Calculated properties

| compound | symmetry | case | experiment | functional | remark | result |
|---|---|---|---|---|---|---|
| kesterite Ag2ZnGeS4 | I-4 | - | Ag2ZnGeS4 (tetragonal): density = 4.6799 g/cm³ (calculated from X-ray cell) | r²SCAN | - | density 4.66 g/cm³; energy above competing phases -19 meV/atom; cohesive energy 3.33 eV/atom |
| tetragonal Y3InO4Br2 | P4/mmm | gap: G0W0 | - | the Bethe-Salpeter equation (on r2SCAN's bands) | - | binding energy of the lowest singlet exciton by the Bethe-Salpeter equation 0.228 eV; separation of the lowest singlet from the first that isn't dark 228 meV; height of the lowest singlet exciton above the lowest triplet 0.200 meV |
| monoclinic Cs7Cu7O12(O2)2(110) slab | C2/m | - | - | r2SCAN+U | - | surface energy 0.15 J/m² |
| monoclinic Ti3SnO8(100) slab | C2/m | - | - | r²SCAN | - | surface energy 0.42 J/m² |
| orthorhombic LaAsF(310) slab | Cmce | - | - | r²SCAN | perhaps lowered by a distortion | surface energy 0.48 J/m² |
| tetragonal Ag6Ge4Si4BP13 | I-4 | - | - | r²SCAN | - | shear modulus 45.3 GPa; Young's modulus 115 GPa |
| LiPd2Be13B2 | P-6m2 | - | - | r²SCAN | - | density 3.86 g/cm³; energy above competing phases 64 meV/atom; cohesive energy 4.17 eV/atom; states at Fermi level 0.20 per eV per atom |
| Tl2Hg4AlBr3Cl6 | P-1 | - | - | HSEsol | - | static dielectric constant 12.2 |
| Ga2SeS | P63mc | - | - | r2SCAN+rVV10 | - | volume 23.1 Å³ per atom |
| delafossite CuAlO2 | R-3m | temperature: 300, grain: 20 | thermal conductivity = 3.5 W/(m K) (delafossite, 298 K) | r2SCAN+U | - | lattice thermal conductivity along c at 300 K by the Boltzmann equation in r2SCAN+U 72.97 W/(m K) |
| W3C | R-3c | (11-23) surface | - | r²SCAN | - | surface energy 3.05 J/m² |
| MgHgS2 | C2/m | - | - | HSE06 | - | formation energy -0.86 eV per atom |
| tetragonal Ag2CdSnTe4 | I-4 | temperature: 300, bands: hse06, carriers: holes, doping: 19 | - | r2SCAN's bands fitted to HSE06's (with spin-orbit coupling) | - | band gap of the bands used, in HSE06 with spin-orbit coupling 0.54 eV |
| Tl2Ni3IrTe6 | P-3m1 | - | - | r2SCAN+rVV10 | - | magnetic moment 0.00 μB per atom |
| rhombohedral Sc7TiNb2N10 | R-3m | - | - | r²SCAN | - | magnetic moment 0.00 μB per atom |
| triclinic Fe3Ga2Si3 | P-1 | - | - | HSE06 | - | calculated band gap 0.33 eV |